Calculated properties

r2SCAN+rVV10 run on amorphous HfO2 with 6.7×10¹⁴ OH/cm², reaction O-H* + HfCp(OMe)3 → O-Hf(OMe)3* + CpH (HfCp(OMe)3 = (cyclopentadienyl)trimethoxohafnium) at a full inhibitor layer of aniline (bound by aniline + OH* → C6H6N* + H2O; 4.2 per nm²), less one molecule per cell,, 1.19 nm² periodic slab model (remark: not checked against measurements; a higher saddle may lie on the way; one patch of a glass that a learned potential made; the top may be a constrained point on the way into the layer) finished: energy of the transition state with respect to the separated reactants = -0.32 eV, E_a from the adsorbed state = 0.67 eV, transition-state energy difference between the inhibited and uninhibited surfaces (inhibited − uninhibited, each at its best site) = 1.34 eV
transition-state theory on optB88-vdW//r2SCAN+rVV10 run on amorphous SiO2 with 4.1×10¹⁴ OH/cm², dicarbonyl(cyclopentadienyl)cobalt adsorbed on a full inhibitor layer of acetic acid (bound by AcOH + OH* → C2H3O2* + H2O; 3.4 per nm²), less one molecule per cell,, 1.45 nm² periodic slab model (remark: not checked against measurements; one patch of a glass that a learned potential made; the slab has a lower form; with estimated vibrations) finished: molecular desorption activation energy from the local Arrhenius slope at 250 °C = 0.70 eV, common logarithm of k_des in s⁻¹ for the molecularly adsorbed species leaving intact at 150 °C = 8.8, common logarithm of k_des in s⁻¹ for the molecularly adsorbed species leaving intact at 250 °C = 10.4, common logarithm of k_des in s⁻¹ for the molecularly adsorbed species leaving intact at 350 °C = 11.5
optB88-vdW//r2SCAN+rVV10 run on bare Cu(111), reaction CoCp(CO)2 → Co(C5H5)(CO)* + CO* (CoCp(CO)2 = dicarbonyl(cyclopentadienyl)cobalt) at a full inhibitor layer of aniline (bound by aniline → C6H6N* + ½ H2; 5.4 per nm²), less one molecule per cell,, 1.48 nm² cell (remark: not checked against measurements; the top may be a constrained point on the way into the layer) finished: energy of the transition state with respect to the separated reactants = 2.19 eV, transition-state energy difference between the inhibited and uninhibited surfaces (inhibited − uninhibited, each at its best site) = 2.82 eV
RPBE//r2SCAN+rVV10 run on bare Ru(0001) slab, reaction C4H11OSi* → CH2* + C3H9OSi* at a full inhibitor layer of methoxytrimethylsilane (bound by SiMe3(OMe) → SiC4H11O* + ½ H2; 2.5 per nm²), 1.57 nm² periodic slab model (remark: r2SCAN+rVV10 missed its lab check on layers' densities and losses; some of the layer's molecules broke further as it was packed; the products may lie far above their lowest places) finished: reaction energy ΔE, products in the adsorbed state = -0.12 eV
transition-state theory on r2SCAN+rVV10 run on bare W(110) slab, reaction Hf(MeCp)2Me2 → C14H19Hf* + H* (by C-H scission; Hf(MeCp)2Me2 = dimethylbis(methylcyclopentadienyl)hafnium) at a full inhibitor layer of acetylacetone (enol) (bound by Hacac → C5H7O2* + ½ H2; 2.7 per nm²), cell footprint 1.48 nm², gas pressure set to 10 Pa (remark: not checked against measurements; a product has no bond to the surface, and might desorb; assumes that the H is carried off; with estimated vibrations) finished: log10 of net reaction events per site per second at 150 °C, disregarding competing reactions = -16.9, log10 of net reaction events per site per second at 250 °C, disregarding competing reactions = -14.3, log10 of net reaction events per site per second at 350 °C, disregarding competing reactions = -12.5
transition-state theory on r2SCAN+rVV10 run on bare Ir(111) slab, MoCl5 adsorbed on a full inhibitor layer of (dimethylamino)trimethylsilane (bound by SiMe3(NMe2) → SiC5H14N* + ½ H2; 1.9 per nm²), cell footprint 1.59 nm², gas pressure set to 10 Pa (remark: not checked against measurements; it binds more strongly between the inhibitors; the adsorbed precursor is ionized, so this holds only at about one per cell; with estimated vibrations) finished: base-10 logarithm of the equilibrium fractional coverage of the intact adsorbate at 400 °C, without reactions = -0.3
r2SCAN+rVV10 run on TiN(111) capped by 1 ML O in the next-layer N positions, with one in three O bearing H, reaction CoCp(CO)2 → Co(C5H5)(CO)* + CO (CoCp(CO)2 = dicarbonyl(cyclopentadienyl)cobalt), 0.93 nm² periodic slab model (remark: not checked against measurements) finished: energy of the separated products relative to the separated reactants = 1.12 eV
rev-vdW-DF2//r2SCAN+rVV10 run on OH/H-terminated Si(100)-(2×1) (one of each per dimer, all OH on the same side of the dimer row), tetrakis(dimethylamido)hafnium adsorbed on a full inhibitor layer of (dimethylamino)trimethylsilane (bound by SiMe3(NMe2) + H* → SiC3H9* + C2H7N; 3.4 per nm²), 1.18 nm² periodic slab model (remark: not checked against measurements) finished: molecular adsorption energy, E(surface + molecule) − E(surface) − E(molecule) = -0.52 eV
optB88-vdW//r2SCAN+rVV10 run on amorphous MoO3 with 4.1 OH/nm² (native-oxide model for Mo) after O-H* + MoO2Br2 → O-MoO2Br* + HBr, reaction MoO2Br* + H2 → MoHO2* + HBr, 1.46 nm² periodic slab model (remark: not checked against measurements; one patch of a glass that a learned potential made; the precursor's own reaction is doubtful) finished: E_a from the adsorbed state = 1.37 eV, energy of the transition state with respect to the separated reactants = 1.27 eV, energy change of reaction from isolated reactants to adsorbed products = 1.01 eV, energy of the separated products relative to the separated reactants = 1.40 eV, E(separated products) − E(separated reactants), with the surface annealed = 1.23 eV, byproduct desorption energy, E_des = 0.39 eV
optB88-vdW//r2SCAN+rVV10 run on bare Rh(111), reaction MoO2Cl2 → MoO2Cl* + Cl* at a full inhibitor layer of aniline (bound by aniline → C6H6N* + ½ H2; 3.0 per nm²), less one molecule per cell,, 0.99 nm² cell (remark: not checked against measurements; its electronic state is in doubt; r2SCAN+rVV10's magnetism here may be an artefact) finished: energy of the transition state with respect to the separated reactants = -1.45 eV, E_a from the adsorbed state = 0.88 eV, energy change of reaction from isolated reactants to adsorbed products = -1.60 eV
transition-state theory on HSE06-D3(BJ)//r2SCAN+rVV10 run on F-terminated amorphous Al2O3 (7.2 F nm⁻²), reaction F* + HfCl4 → Cl* + HfFCl3 at a full inhibitor layer of (dimethylamino)trimethylsilane (bound by SiMe3(NMe2) → SiMe3(NMe2)*; 0.9 per nm²), cell footprint 1.11 nm², gas pressure set to 10 Pa (remark: not checked against measurements; from a constrained structure, not a true saddle; one patch of a glass that a learned potential made; the slab has a lower form; with estimated vibrations) finished: Arrhenius activation energy at 250 °C, relative to the adsorbed state = 0.68 eV, log10[k(250 °C)/s⁻¹] for the adsorbed precursor state reacting = 6.5, decadic logarithm of the reverse reaction rate constant, k in s⁻¹, at 250 °C = 6.5, lg of the reactive collision probability at the surface at 250 °C = 0.0
transition-state theory on r2SCAN+rVV10 run on bare Mo(110) slab, reaction MoF6 → MoF4* + F* + F* at a full inhibitor layer of trimethoxy(propyl)silane (bound by Si(nPr)(OMe)3 → SiC5H13O2* + CH2O* + ½ H2; 2.0 per nm²), cell footprint 1.54 nm², gas pressure set to 10 Pa (remark: not checked against measurements; from a constrained structure, not a true saddle; the adsorbed precursor is ionized, so this holds only at about one per cell; the inhibitors move aside, over an unknown barrier; the rate leaves out the wait in a deeper state, so may be far too fast; the top may be a constrained point on the way into the layer; with estimated vibrations) finished: log10 of the frequency factor for reaction of the adsorbed molecule in s⁻¹ at 400 °C = 12.2, log10[k(400 °C)/s⁻¹] for the adsorbed precursor state reacting = 9.9